formula  space group  system  method  remark  calculated bandgap [eV]  experiment
O8SnTi3  No. 3  ε_[100] = -0.75%, uniaxial  r²SCANh  -  3.69  -
C10H12O8  No. 2  pressurized to 6 GPa  HSE06+D3(BJ)  -  4.49  -
D022 VAl3  I4/mmm  +3.6% shear strain between [100] and [001]  HSE06 hybrid DFT  -  0.00  -
SiTe4Zr  No. 36  pressurized to 1.5 GPa  HSE06 hybrid DFT  -  0.72  -
TiZr3S4Se4  P3m1  +1% uniaxial strain along [1-100]  mBJ  -  0.77  -
Mg2MnN4Zr  No. 10  -  PBEsol+DMFT  -  1.22  -
Mo3Nb4W2  No. 164  (0001) biaxial strain, ε = +1%  HSE06 hybrid DFT  -  0.00  -
YCr2AlO6  R3  R3 order with 100% unlike pairs  r²SCAN+rVV10  -  2.35  -
Al2CuInO4  No. 187  -  DFT-LDA  doubtful: the result may owe much to the strain of another method's geometry  0.00  -
CuHfRh2  No. 123  -  HSE06 hybrid DFT  -  0.00  -
MoS6TiV  No. 156  -  HSE06+D3(BJ)  -  0.00  -
cristobalite-type GeO2  No. 92  [100]–[001] shear strain: +2.4%  r²SCAN+rVV10  -  4.15  unstrained GeO2 (rutile, P42/mnm): band gap = 4.68 eV
AuCoSn  No. 139  pressurized to 12 GPa  PBEsol+DMFT  -  0.00  -
Zr2HgGa  P4/mmm  on the lattice of Zr2HgAl  HSE06 hybrid DFT  -  0.00  -
CuIn3La3Pt2  No. 189  [0001]–[1-100] shear strain: +4.5%  r²SCAN+D3(BJ)-ATM  -  0.00  -
SrSi4O9  P-6c2  on the lattice of BaSi4O9  LAK  -  4.73  -
SbPS2Se2  P1  -  DFT (PBEsol)  -  0.89  -
AgGa2PSe2  I-4m2  +0.5% biaxial strain in the (001) plane  DFT (PBEsol)  -  0.19  -
LaCrO3  R-3c  -  HSE06 hybrid DFT  -  4.47  LaCrO3 (Pnma): band gap = 3.21 eV (powder)
trirutile NiO6Ta2  -  -  DFT (PBEsol)  -  0.78  -
Ge2Ni5Si3  No. 10  -  r²SCAN+rVV10  -  0.00  -
NbW3Ni4Ge4  Pm  -  HSE06 hybrid DFT  -  0.00  -
Al2AsIn3N2P2  No. 6  ε_[001] = +1%, uniaxial  r2SCAN meta-GGA  -  0.00  -
Ge2NZr6  No. 162  (11-20) biaxial strain, ε = -2%  HSE06 hybrid DFT  -  0.00  -
ZrSnPt2Se8  P1  -  r2SCAN meta-GGA  -  0.70  -
AuCl3  No. 14  pressurized to 2 GPa  PBEsol+D3(BJ)  -  0.96  -
Ba2Cl2PTl  No. 187  -  rev-vdW-DF2  -  0.49  -
PtS4Ta  No. 10  pressurized to 2 GPa  HSE03  -  0.00  -
Co4NiRu  No. 12  -  HSE03  -  0.00  -
3R-NbS2  -  ε_[11-20] = +1%, uniaxial  DFT-LDA  -  0.00  unstrained NbS2 (2H, P63/mmc): band gap = 0 eV (a metal, no gap)
SnGeCSi5  P222  +1.5% uniaxial strain along [001]  SCAN  -  0.00  -
BaCsFTe  No. 129  -  AM05  -  1.43  -